Simulation summary

When a (11-20) slab of beryllium (Be) (P6₃/mmc, No. 194) (slab thickness = 6.8 Å) is calculated with DFT (PBEsol) (remark: doubtful: it includes the strain energy of another functional's geometry), the surface energy is 2.27 J/m². As measured, Be (hcp, P63/mmc) has a mean surface energy of 1 J/m².

When a (1 1 0) slab of zincblende aluminium arsenide (slab thickness = 10.1 Å) is calculated with DFT (PBE), the surface energy is 0.71 J/m².